Calculated properties

(NO)(BrF4) (I4cm) | HISS | computed band gap by HISS: 4.32 eV | computed excess of the least direct gap over the band gap by HISS: 0.00 eV